First-principles data

Within ωB97M-V/SMD//B3LYP-D4, acid hydrolysis of the Si-C bond of SiF3-CH2F by H3O⁺ in water (cluster model of an as-deposited or plasma-treated low-k film) (3 further explicit waters, etchant at 1 mol/L, associative path) (remark: this method missed its lab check; the change with temperature is unreliable; probably too high, as the hydronium must stay beside the bond) is found to have a Δ‡G at 80 °C (greatest increase from the reactants or any preceding local minimum) of 182.0 kJ mol⁻¹, a log10 of the pseudo-first-order Eyring rate constant per bond in s⁻¹ at 80 °C and 1 mol/L etchant of -14.0, a Δ‡G at 160 °C (greatest increase from the reactants or any preceding local minimum) of 199.4 kJ mol⁻¹ and a log10 of the pseudo-first-order Eyring rate constant per bond in s⁻¹ at 160 °C and 1 mol/L etchant of -11.1. Mn on In's site in ZnInGaO4 (R3m) (ordered model, charge +1, 3 unpaired electrons, no free-carrier scattering, 1e20 defects/cm³) was studied in PBEsol (partly with r2SCAN force constants) + T-matrix and Boltzmann transport (remark: the same calculation in r2SCAN missed its lab check on dopants that give free carriers; the defect's scattering is probably a little low; leaves out scattering by the defect's spin or reorientation; the change in the bonds probably reaches beyond the atoms calculated; the real, disordered material conducts heat much less well), where its ⟨τ_ph-def⁻¹⟩ at 0.5 THz equals 0.015 ns⁻¹, its ⟨τ_ph-def⁻¹⟩ at 1 THz equals 0.23 ns⁻¹, its ⟨τ_ph-def⁻¹⟩ at 1.5 THz equals 1.2 ns⁻¹, its ⟨τ_ph-def⁻¹⟩ at 2 THz equals 4.2 ns⁻¹, its ⟨τ_ph-def⁻¹⟩ at 3 THz equals 27 ns⁻¹ and its ⟨τ_ph-def⁻¹⟩ at 4 THz equals 59 ns⁻¹. Within r2SCAN, interstitial H in amorphous In2O3 (in cells of 150 atoms) (mean over O sites bonded to 4 In) (remark: a learned potential made the glass; not checked against measurements) is found to have a ΔE_site relative to the average oxygen site (charge +1) of 0.10 eV. Ga(Sn)–Sb(Sn) in rutile SnO2 (charge +1, spin 1/2, about Cs symmetry, nucleus: O with 1 Ga at 2.16 Å and 2 Sn at 2.18 to 2.21 Å, with the most spin) was studied in r2SCAN on HSE06 geometries, where its C_Q(¹⁷O) equals -8.99 MHz and its atomic spin population (Voronoi partitioning) equals 0.705 electrons. the reaction (Cp)* + O* → cyclo[CCHCHCHCH]* + OH* on Ir(100) was studied in harmonic transition-state theory on r2SCAN+rVV10//rev-vdW-DF2 (remark: the same calculation in rev-vdW-DF2 missed its lab check on barriers), where its log10 of the forward rate constant in s⁻¹ at 200 °C, per site at unit coverages equals 1.6, its log10 of the forward rate constant in s⁻¹ at 300 °C, per site at unit coverages equals 3.5, its log10 of the forward rate constant in s⁻¹ at 400 °C, per site at unit coverages equals 4.8 and its log10 k_b (s⁻¹ per site, unit coverages) at 300 °C equals 7.8. Within HSE06 on r2SCAN geometries, a hydroxyl's H at interstitial H (charge -1; with two electrons trapped on metals) in amorphous gallium zinc oxide with an atomic Ga:Zn ratio of 1:2 (remark: such values missed their lab check, which had only other elements; a learned potential made the glass; some sites may ionize in a larger cell; some sites aren't minima in HSE06; most sites include a lasting rearrangement of the glass; most sites are probably less stable than at charge +1) is found to have an arithmetic mean of the ²H C_Q magnitudes at 32 sites of 0.240 MHz, a magnitude of the ²H NQCC C_Q, lowest of 32 sites of 0.118 MHz, a ²H nuclear quadrupole coupling constant C_Q (absolute value, maximum over 32 sites) of 0.306 MHz, a ²H C_Q magnitude std. dev. (1σ, 32 sites) of 0.058 MHz, an average of abs(C_Q) for hydrogen-2 over the 3 sites where the O it is bound to is bonded to 2 Ga of 0.217 MHz and a ²H nuclear quadrupole coupling constant C_Q for H on O coordinated to 1 Ga and 1 Zn (mean absolute value, 5 sites) of 0.257 MHz. Within HSE06, La(Zr)–Ti(Hf) in HfZrO4 (Pc) (polar orthorhombic phase, Hf and Zr in alternate (001) planes, charge -2, spin 1/2, about C1 symmetry, nucleus: La with 8 O at 2.21 to 2.83 Å, part of the defect, 3.58 Å from the atom with the most spin) (remark: hardly checked against measurements for such a metal; the isotropic part lacks core polarization) is found to have a smallest-magnitude principal value of the ¹³⁹La hyperfine tensor of -2.59 MHz, an intermediate-magnitude principal value of the ¹³⁹La hyperfine tensor of -3.19 MHz and a largest-magnitude principal value of the HFC tensor A(¹³⁹La) of -3.50 MHz. BCl3/β-Si3N4(10-10) (clean surface) (coverage 0.76 per nm², intact) was studied in r2SCAN+rVV10 (remark: at best metastable, as a reacted form is lower in r2SCAN+rVV10; a bond of the surface opens), where its slab deformation energy equals 1.56 eV, its adsorbate distortion energy equals 2.59 eV, its adsorbate-slab interaction energy, excluding deformation energies equals -5.31 eV, its non-local van der Waals contribution to the adsorption energy equals -0.32 eV, its change in zero-point vibrational energy on adsorption equals 0.03 eV and its maximum adsorbate vibrational wavenumber (harmonic approximation) equals 1008 cm^-1. A recoil event initiated on the nitrogen sublattice of BN (F-43m) (bonded to 4 B, 184-atom cell at 0 K, kicked along [0.75 0.4 1], 54° from pointing at a bonded neighbour, on a line that passes 0.9 Å from the N atom 2.4 Å ahead, one trajectory after a recoil of 32.6 eV) was studied in HSE06 on r2SCAN geometries (remark: not checked against measurements), where its highest potential energy of any trajectory frame, referenced to the ideal crystal equals 26.58 eV. Within HSE06, a V_N carrying 2 extra H atoms near the Al2SiO5/GaN(0001) heterointerface (1.5 Å into the GaN from interface 1, the Ga face, (0001), of GaN against Al2SiO5) (remark: one site in one model; its depth differs with its charge; not checked against measurements) is found to have a total energy gain from adding 2 free H atoms, charge state 0 throughout of 4.70 eV, a total energy gain from adding 2 free H atoms, charge state -1 throughout of 4.41 eV and an E_b relative to 2 isolated H atoms (E_b > 0 if bound), E_F at the conduction band minimum of GaN of 4.41 eV. Within LAK on r2SCAN geometries, an O atom (bonded to 3 In and 1 Ga; 3.75 Å from the defect) at interstitial H (charge -1; as a hydroxyl; nearest metals In at 2.3 Å, In at 2.4 Å, In at 2.7 Å, In at 2.9 Å and In at 2.9 Å) in amorphous In-Ga oxide (In:Ga = 3:1) (remark: such values missed their lab check; a learned potential made the glass; metals trap two of the electrons, and in HSE06 such forms are almost never as stable as charge +1) is found to have a NQCC C_Q for ¹⁷O of 2.70 MHz. Within r2SCAN, a Zn atom (bonded to 4 O; 3.92 Å from the defect) at an O vacancy holding two H (charge 0; as two H on metals; the missing O was bonded to 2 In and 1 Zn; nearest metals Zn at 1.8 Å, In at 1.9 Å, In at 2.4 Å, In at 3.1 Å and Zn at 3.6 Å) in amorphous indium zinc oxide with an atomic In:Zn ratio of 1:2 (remark: not checked against measurements; a learned potential made the glass; with the core hole its sign may differ) is found to have a Zn 1s binding energy shift in the initial-state approximation, relative to the Zn mean in the pristine film of 0.55 eV and an initial-state Zn 1s core-level binding energy shift relative to the same atom in the defect-free structure of 0.43 eV. A surface O atom (bonded to 2 Hf, and to Al of the adsorbate; 0.2 Å below the adsorbate-free surface's top heavy atom) beside intact adsorbed AlCl3 on fluorinated monoclinic HfO2(001), with 7.6 bridging F per nm² (coverage 0.95 per nm²) was studied in PBEsol ΔSCF on r2SCAN+rVV10 geometries (remark: its lab check passed, but had no case like this; one of several forms of this termination; the surface is metastable, as it has a lower form), where its O 1s core-level binding energy (CLBE, from the surface's pre-adsorption vacuum level, aligned to one measured peak) equals 536.86 eV and its XPS chemical shift of O 1s from the substrate component equals 0.35 eV. The reaction O-H* + InMe3 → O-InMe2* + CH4 (first ligand exchange) on GaAs(110), with one OH on each top Ga and one H on each top As (1.35 nm² cell) was studied in HSE06-D3(BJ)//r2SCAN+rVV10 (remark: not checked against measurements), where its E_ads before reaction (negative = bound) equals -1.13 eV, its reaction energy from separated reactants to separated products equals -1.67 eV, its product-complex energy relative to the separated reactants (products adsorbed, not yet desorbed) equals -1.88 eV and its ΔE_des of the gaseous product equals 0.21 eV. Within HSE06 on r2SCAN geometries, an In atom (bonded to 5 O; 2.62 Å from the defect) at interstitial H (charge -1; as a hydroxyl; nearest metals Zn at 2.3 Å, Zn at 2.3 Å, Zn at 2.6 Å, In at 2.6 Å and In at 2.6 Å) in amorphous indium zinc oxide with an atomic In:Zn ratio of 1:5 (remark: such values missed their lab check, which had only other elements; a learned potential made the glass; metals trap two of the electrons, and in HSE06 such forms are almost never as stable as charge +1) is found to have a ¹¹⁵In nuclear quadrupole coupling constant (C_Q) of 315 MHz. Within r2SCAN, an O atom (bonded to 2 Ga and 1 Zn; 3.21 Å from the defect) at interstitial H (charge +1; as a hydroxyl; nearest metals Ga at 2.3 Å, In at 2.8 Å, Ga at 3.0 Å, Zn at 3.1 Å and Ga at 3.2 Å) in amorphous InGaZnO_x (In/Ga/Zn molar ratio 1/4/1) (remark: not checked against measurements; a learned potential made the glass; includes a lasting rearrangement of the glass; without the cell's charged background, about 0.2 eV higher per unit of positive charge; with the core hole its sign may differ) is found to have an O 1s binding energy shift in the initial-state approximation, relative to the O mean in the pristine film of -0.38 eV and an initial-state O 1s core-level binding energy shift relative to the same atom in the defect-free structure of -0.22 eV. Within ωB97M-V//r2SCAN+rVV10 with a CCSD(T) cluster correction, the etch step (*O)2SiF2 + HF(g) + NH3(g) → (*O)SiF3 + *OH + NH3(g) (HF breaking the Si-O back bond, with NH3 as the proton's relay; once the site has reacted with 1 HF) on α-cristobalite SiO2(101) with 4.9 single silanols per nm² (1.63 nm² cell) (remark: r2SCAN+rVV10 missed its lab check on barriers; a higher saddle may lie on the way) is found to have an activation energy E_a, referenced to the adsorbed state of 0.57 eV, a saddle-point energy relative to the separated reactants of -0.76 eV, an energy barrier of the back reaction from an intermediate of 0.51 eV and an overall barrier including desorption (largest rise from any state to a later one) of 1.03 eV. One impact of a neutral 50 eV Ar atom on clean (111) surface of copper (incident at 30° from the normal, on a line that passes 0.53 Å from Cu at the top and 1.92 Å from Cu at the top, slab at 0 K, depths below the host's highest atom, negative above it) was studied in r2SCAN molecular dynamics (remark: one trajectory, not a mean), where its nearest-neighbor distance d_NN of the projectile at 25.3 fs equals 1.27 Å, its nearest-neighbor distance d_NN of the projectile at 30.3 fs equals 1.72 Å, its nearest-neighbor distance d_NN of the projectile at 52.9 fs equals 2.01 Å, its nearest-neighbor distance d_NN of the projectile at 74.1 fs equals 2.96 Å, its nearest-neighbor distance d_NN of the projectile at 84.5 fs equals 3.50 Å and its nearest-neighbor distance d_NN of the projectile at 105.2 fs equals 4.39 Å. Within ωB97M-V/SMD//B3LYP-D4, the breaking of the silicon–oxygen bond of Si(OSiH3)(OH)F-OSiH3, a cluster mimicking SiO2, by the F⁻ anion with the NH4⁺ cation in water (3 further explicit waters, etchant at 1 mol/L, its parts already together, an alternative to the lowest path found, associative path) (remark: this method missed its lab check) is found to have a Δ‡G at 25 °C (greatest increase from the reactants or any preceding local minimum) of 68.1 kJ mol⁻¹. F interstitial in amorphous In-Ga-Zn-O (In:Ga:Zn = 5:1:6) was studied in HISS (remark: a learned potential made the glass; not checked against measurements; a lower hop is often missed; one hop doesn't show how mobile it is), where its standard deviation over sites of the lowest single-hop barrier for F migration, charge -1 equals 0.51 eV. Within PBEsol, Ag at the metal/ceramic-type coincidence boundary joining Ir(111) to the Si-terminated (111) face of 3C-SiC (one solute atom per 0.77 nm², matched at 4:3 surface cells, rotated by 30°, SiC strained by 1.9% and 1.9%) (remark: the same calculation in r2SCAN missed its lab check; an idealized interface, with no sites tried inside the SiC; the conductor would break within itself first) is found to have a change in ideal work of separation per segregant atom, Rice-Wang thermodynamic model, segregant on the Ir fracture surface (negative if embrittling) of -0.45 eV. Within r2SCAN, an In atom (bonded to 5 O; to 6 O without the defect; 2.11 Å from the defect) at an O vacancy (charge 0; the missing O was bonded to 2 In, 1 Ga and 1 Zn; nearest metals Zn at 1.7 Å, In at 2.1 Å, In at 2.1 Å, Ga at 2.5 Å and In at 3.3 Å) in amorphous InGaZnO_x (In/Ga/Zn molar ratio 1/2/1) (remark: not checked against measurements; a learned potential made the glass; with the core hole its sign may differ) is found to have an In 1s binding energy shift in the initial-state approximation, relative to the In mean in the pristine film of 0.15 eV and an initial-state In 1s core-level binding energy shift relative to the same atom in the defect-free structure of 0.46 eV. An In atom (with a share of the trapped electrons; neighbours O at 2.03, 2.17 and 2.18 Å; nearest metal Zn at 2.51 Å; 3.35 Å from the defect) at interstitial H (charge -1; as a hydroxyl; nearest metals Zn at 2.5 Å, Zn at 2.6 Å, Zn at 2.7 Å, Zn at 2.7 Å and In at 2.9 Å) in amorphous indium zinc oxide with an atomic In:Zn ratio of 1:3 was studied in HSE06 ΔSCF on r2SCAN geometries (remark: not checked against measurements; a learned potential made the glass; it may ionize in a larger cell; metals trap two of the electrons, and in HSE06 such forms are almost never as stable as charge +1; includes a lasting rearrangement of the glass; without the cell's charged background, about 0.2 eV higher per unit of positive charge), where its indium 3d core-level binding energy minus its mean value in the film without defects equals -0.52 eV. the aqueous cleavage of the Hf-O bond of Hf(OH)3-OTi(OH)3 (a cluster model of doped or mixed HfO2) by H3PO4 (3 further explicit waters, etchant at 1 mol/L, a path on which the metal first binds the new group) was studied in B3LYP-D4/C-PCM (remark: this method missed its lab check; the metal has fewer neighbors than in many solids, so may react far more easily than its film; the metal may hold too few waters; ωB97M-V's barriers on metals are below measured ones; forms with a further bridge, which can be much lower, were left out), where its Gibbs energy change at 25 °C on going from the structure at the foot of the ωB97M-V barrier to the one at its top equals 84.9 kJ mol⁻¹.